{"formula": "BaZnBr4", "sg": "I41/a", "xc": "r²SCAN+U, scaled to measurement", "Mn²⁺ emission energy (r2SCAN+U) [eV]": 2.34}
{"formula": "Ba2ZnF6", "sg": "I4/mmm", "xc": "r²SCAN+U, scaled to measurement", "Mn²⁺ emission energy (r2SCAN+U) [eV]": 1.92}
{"formula": "La2MgGa2O7", "sg": "P-421m", "case": "ion: Mn2+", "xc": "r²SCAN+U, scaled to measurement", "Mn²⁺ emission energy (r2SCAN+U) [eV]": 2.23}
{"formula": "Cs3CdCl5", "sg": "I4/mcm", "xc": "r²SCAN+U, scaled to measurement", "Mn²⁺ emission energy (r2SCAN+U) [eV]": 2.32}